| Compound | Symmetry | System | Method | Remark | Surface energy [J m-2] |
|---|---|---|---|---|---|
| strontium chromite(111) | P4/mmm | - | r2SCAN | - | 1.0 |
| Pt$_{11}$Ni$_{13}$(105) | I4/mmm | - | r2SCAN | - | 2.0 |
| Ti$_8$C$_2$N$_5$(110) | Immm | - | r2SCAN | - | 1.7 |
| Ta$_3$AgSr$_4$O$_{12}$(010) | P2$_1$/c | - | r2SCAN | - | 0.6 |
| BiCs$_3$O(10-10) | P3$_1$ | - | r2SCAN+rVV10 | may be polar | 0.3 |
| MnFe3Al4 | I4/mmm | (101) surface | r2SCAN | - | 1.7 |
| Ti2Ru4SnSi | P4/mmm | (211) surface | r2SCAN | may be polar | 2.7 |
| Al$_3$Ni$_2$La(530) | Cmcm | non-spin-polarized | r2SCAN | - | 1.6 |